Calculated properties

PBE0 run on ordered Sc0.25Ga0.25Al0.5N (P3m1), neutral N vacancy (next to 3 Ga and 1 Sc), 32-atom cell finished: computed widest gap near the Fermi level = 1.229 eV, computed gap between filled and empty levels = 0.000 eV
HSE06@PBE run on Ga1 N5 Sr6 (P63/mcm) (remark: doubtful) finished: computed widest gap near the Fermi level = 1.256 eV